{"compound": "gaseous Te(OiPr)2⁺", "system": "doublet, cation of: diisopropoxotellurium", "method": "ωB97X-D3(BJ)", "shortest Te-O distance (center to ligand) [Å]": 1.857, "longest Te-O distance (center to ligand) [Å]": 1.877, "O-Te-O angle [degrees]": 97}